- gas-phase reaction TeEt2 + H2O → TeEt(OH) + C2H6: PBE0-D3(BJ) (remark: not checked against measurements) reaction enthalpy at 298 K 25.7 kJ/mol, reaction entropy at 298 K and 1 bar 11 J/(mol K)
- gas-phase reaction WOCl4 + H2O → WOCl3(OH) + HCl: ωB97M-V//PBE0-D3(BJ) (remark: not checked against measurements) reaction enthalpy at 298 K -2.7 kJ/mol, Gibbs energy of reaction at 298 K and 1 bar -6 kJ/mol, Gibbs energy of reaction at 500 K and 1 bar -7 kJ/mol, Gibbs energy of reaction at 700 K and 1 bar -9 kJ/mol